We ran GGA-PBEsol on a single Rh adatom at an Sb-substituted A-type step of Rh(111), with every second edge atom replaced by Sb (remark: the adatom is metastable, as it's lower once it enters or rearranges the surface; the added element's arrangement is assumed) and found that its d$_{NN}$(Rh) at the step foot is 2.53 Å, its Bader net atomic charge at the bottom of the step is -0.08 e and its absolute value of the Hirshfeld magnetic moment at the step's foot is 0.00 μB.